Calculated properties

amorphous Al2O3 with 7.2 OH per nm², benzenethiol adsorbed, 1.11 nm² cell by r2SCAN+rVV10 (remark: one patch of a glass that a learned potential made; the slab has a lower form) -> shortest distance from the molecule's S to the surface's Al 2.67 Å, net Bader charge of the adsorbed molecule 0.05 e